Calculated properties

According to DFT-r2SCAN, a Σ = 5 (210)/[001] symmetric tilt grain boundary of FCC Al has a minimum Al-Al internuclear distance of 2.54 Å. According to DFT-r2SCAN, the Σ3 (441)/(225)[1-10] asymmetric tilt grain boundary in CsCl-type RhAl has a minimum Al-Al internuclear distance of 2.39 Å, a minimum Al-Rh internuclear distance of 2.37 Å and a minimum Rh-Rh internuclear distance of 2.84 Å.